Computed values

H2 I2 O1 (P2_1) (without spin polarization) was studied in r2SCAN+D4, where its formation energy from the elements equals -0.56 eV atom⁻¹.

V2Pb15S3 (P-3m1) was studied in PBEsol, where its mass density equals 10.35 g/cc and its total DOS at the Fermi energy equals 0.66 per eV per atom.

Within r2SCAN+rVV10, Ni2 Th4 Y2 Zn1 (Immm) is found to have a computed energy gap of 0.00 eV.

alpha-MgH2 (P42/mnm) was studied in r2SCAN, quasi-harmonic to first order, where its direction-averaged linear expansion coefficient αL(300 K) computed with the r2SCAN functional equals 8.0 ppm/K, its average linear thermal expansion coefficient from 300 to 1000 K calculated with r2SCAN equals 14.3 ppm/K and its r2SCAN Grüneisen parameter γ at room temperature equals 0.60.

F6 Ga1 Li1 Pd1 (P-31c) was studied in r2SCAN, where its largest atom-resolved magnetic moment equals 1.47 μ_B, its saturation magnetisation μ_0M_s equals 0.00 T and its lowest energy among non-FM spin configurations, referenced to FM equals -8 meV per magnetic atom.

LiB6C (Amm2) was studied in PBE, where its mass density equals 2.28 g/cc, its formation energy with respect to competing phases equals 72 meV/atom and its energy of cohesion equals 6.05 eV atom⁻¹.

Within r2SCAN+U, Cr1 O5 Si2 (Imma) is found to have a formation energy from the elements of -2.77 eV atom⁻¹.

Within r2SCAN, As1 Rh2 (P4/nmm) is found to have a mass density of 10.46 g/cc, a formation energy with respect to competing phases of 161 meV/atom, an energy of cohesion of 4.95 eV atom⁻¹ and a total DOS at the Fermi energy of 0.66 per eV per atom.

Bi1 K1 Te2 (R-3m) was studied in r2SCAN+rVV10, where its mass density equals 5.75 g/cc, its formation energy with respect to competing phases equals -60 meV/atom and its energy of cohesion equals 2.85 eV atom⁻¹.

Cl2 Hg3 S2 (F222) was studied in r2SCAN, where its mass density equals 6.14 g/cc, its formation energy with respect to competing phases equals 29 meV/atom and its energy of cohesion equals 1.93 eV atom⁻¹. In the lab, Cl2 Hg3 S2 (α (corderoite), body-centred cubic, I213) shows a density of 6.895 g/cm³ (directly measured).

Within PBEsol, Ca1 Mn1 O2 (Pmmn) is found to have a largest atom-resolved magnetic moment of 4.00 μ_B, a saturation magnetisation μ_0M_s of 0.00 T and a lowest energy among non-FM spin configurations, referenced to FM of -87 meV per magnetic atom.

Tl2PdCl4 (P4/mmm) was studied in r2SCAN, where its mass density equals 5.04 g/cc, its formation energy with respect to competing phases equals -8 meV/atom and its energy of cohesion equals 2.93 eV atom⁻¹.